DFT results

monoclinic C6 N12 O16 (P2$_{1}$/c, no. 14), at 1 GPa / rVV10 / calculated E$_{g}$ (direct): 2.493 eV